DFT results

| compound | space group | functional | formation energy from the elements [eV atom⁻¹] |
|---|---|---|---|
| orthorhombic RuHfSi | Ima2, orthorhombic | DFT (r2SCAN) | -0.99 |
| monoclinic PdBiBa2O6 | C2/m, monoclinic | DFT (r2SCAN) | -1.72 |
| monoclinic Au2Pd8Fe | C2/m, monoclinic | DFT (r2SCAN) | -0.11 |
| monoclinic Ti2TeSe6 | C2/m, monoclinic | r²SCAN+rVV10 | -0.84 |
| monoclinic PaAgNa2Br8 | P2/m, monoclinic | r²SCAN+rVV10 | -1.41 |
| Tl2SnTeO6 | P-31c | r²SCAN+rVV10 | -1.33 |
| tetragonal Ru2GeSi | P4/mmm, tetragonal | DFT (r2SCAN) | -0.42 |
| TiIr4Al5 | P4/mmm | DFT (r2SCAN) | -0.92 |
| monoclinic Rh4RbO8 | C2/m, monoclinic | DFT (r2SCAN) | -1.12 |
| tetragonal Ag2ZrMg | P4/mmm, tetragonal | DFT (r2SCAN) | -0.11 |
| tetragonal Fe2Pr2O3Se2 | I4/mmm, tetragonal | DFT (r2SCAN) | -2.19 |
| hexagonal Pt3Ni | P63/mmc, hexagonal | DFT (r2SCAN) | -0.02 |
| LaMg5Cu2 | Immm | DFT (r2SCAN) | -0.11 |
| rhombohedral Np3Rb2CsO12 | R-3m, rhombohedral | DFT (r2SCAN) | -2.59 |
| orthorhombic MnCuCsSe2 | Cmme, orthorhombic | r²SCAN+rVV10 | -0.94 |
| triclinic C11H15NO | P-1, triclinic | r²SCAN+rVV10 | -0.18 |